Calculated properties

According to RPBE, a single Cl adatom on Ni(100) has a nearest-neighbour distance to Ni at the saddle point for the most facile hop of 2.25 Å, a transition-state height above the clean surface's topmost atom, for the lowest-barrier hop of 1.94 Å, a Bader charge at the transition state of the lowest-barrier hop of -0.51 e and an adatom local spin magnetic moment, magnitude, by Hirshfeld analysis at the saddle of the minimum-barrier hop of 0.06 μ_B.
According to DFT-PBEsol, a single adsorbed nickel atom on a pseudomorphic nickel double layer supported on Ru(0001) (remark: the added element's arrangement is assumed) has a nearest-neighbour distance to Ni at the saddle point for the most facile hop of 2.18 Å, a transition-state height above the clean surface's topmost atom, for the lowest-barrier hop of 0.13 Å, a Bader charge at the transition state of the lowest-barrier hop of -0.10 e and an adatom local spin magnetic moment, magnitude, by Hirshfeld analysis at the saddle of the minimum-barrier hop of 0.70 μ_B.